DFT results

* In2PSb [Cm]: LDA lattice constant a 6.195 Å, lattice constant b 5.528 Å, lattice constant c 6.179 Å, density 6.880 g/cm³, mean distance to the nearest neighbour 2.672 Å, β of the conventional cell 119.3 °
* Gd2Zr2Co4Ge7 [I4/mmm]: PBE+U lattice constant a 13.55 Å, lattice constant c 5.339 Å
* TiMo₂ReS₈ [P3m1], +2% (0001) biaxial strain: PBE+D3(BJ) lattice constant a 3.259 Å, lattice constant c 23.50 Å, density 5.243 g/cm³, mean distance to the nearest neighbour 2.413 Å, shortest distance from Re to its first shell of neighbours 2.388 Å, longest distance from Re to its first shell of neighbours 2.400 Å
* Bi4O3S3 [C2]: PBE+D3(BJ) lattice constant a 11.83 Å, lattice constant b 3.774 Å, lattice constant c 10.96 Å, density 7.844 g/cm³, mean distance to the nearest neighbour 2.373 Å, β of the conventional cell 121.9 °